compound  method  ΔE vs. initial structure [eV]
Si: the Si(001) surface with 3 N and 2 O added, structure 9e199f  Ours   (PBEsol)  -4.77